Simulation summary

With r2SCAN, we obtain for Pb-doped 4H-SiC (P6₃mc, 3.0×10²¹ cm⁻³, 6.25% of C sites substituted) (periodic array of neutral dopants, site beside 4 Si (hexagonal), at the undoped r2SCAN lattice, a competing form, moved to the site beside 4 Si (quasi-cubic), site symmetry 3m) (remark: not checked against measurements) an energy relative to the preferred form with site symmetry 3m of 0.18 eV, a mean nearest-neighbor distance of Pb of 2.363 Å, a shortest nearest-neighbor distance of Pb of 2.315 Å, a longest nearest-neighbor distance of Pb of 2.379 Å and a displacement of Pb from the lattice site of 0.02 Å.
With DD-PBE0, we obtain for oxygen vacancy in amorphous Sn–Zn–O (Sn:Zn = 1:2) (mean over sites, E_F = E_CBM, vs. ½O2) (remark: a learned potential made the glass; not checked against measurements) a formation energy (charge +2) of 3.99 eV.
Calculations on perovskite CaTiO3 with 2 Ba for Ca and 2 Hf for Ti in 8 formula units (one quasi-random cell, stress-free, space group Cc) with r²SCAN+rVV10 (remark: not checked against measurements) yield an effective coordination number of Ca of 7.6, a largest displacement of Ca from its ideal site of 0.48 Å, a mean bond length of Ti of 1.935 Å, a shortest bond of Ti of 1.810 Å, an effective coordination number of Ti of 5.2 and a largest displacement of Ti from its ideal site of 0.22 Å.
Calculations on indium on the tin site (In_Sn) in rutile SnO2 (spin-polarized, total moment 2 μB at charge state +1 and 1 μB at charge state 0) with DD-r²SCAN (remark: from an extrapolated curve; such values missed their lab check) yield a relaxation energy (charge +1, from the geometry of charge 0) of 1.26 eV and a Huang Rhys factor (charge +1, from the geometry of charge 0) of 42.
Calculations on the first transition state in the aqueous oxidation of the Si-Si bond of Si(OH)3-Si(SiH3)2GeH3 (a cluster model of SiGe) by HO2⁻ (3 further explicit waters, etchant at 1 mol/L, multistep oxidation; at this point: Si-O forms) with ωB97M-V/SMD//B3LYP-D4 yield a Si-Si Wiberg bond order (bond to the leaving group) of 0.85, an intrinsic atomic orbital charge on the central Si of 1.55 e, an intrinsic atomic orbital charge on the leaving Si of -0.19 e and a Si-O Wiberg bond order (forming bond) of 0.21.
With r²SCAN ΔSCF on r²SCAN+rVV10 geometries, we obtain for an N atom (in H7NSi3; bonded to 3 Si) of reacted trisilylamine (split into H8NSi3 (on Hf and O) and H (on Hf)) on clean m-HfO2(001) (adsorption density 0.95 nm⁻²) (remark: its lab check passed, but had no case like this; the surface is metastable, as it has a lower form; other products may be lower) a core-level N 1s binding energy (from the vacuum level of the adsorbate-free surface, calibrated to one measured line) of 403.07 eV.
Calculations on F on O's site in amorphous In-Ga oxide (In:Ga = 1:2) (at an O site originally bonded to Ga at 1.86 Å, Ga at 1.87 Å, Ga at 2.06 Å) with HSE06 (relaxed in HSE06) (remark: a learned potential made the glass; not checked against measurements; one site in one model) yield a Fermi level, counted upwards from the conduction band minimum, at which the ion takes two electrons and parts into a neutral O vacancy and a distant ion (charge +1) of 0.73 eV.
With RPBE on r²SCAN geometries, we obtain for calcium on the silicon site (Ca_Si) in NiSi2 (nickel silicide) in No. 225 (remark: not checked against measurements) a solution energy (against bulk Ca and bulk Si) of 1.25 eV.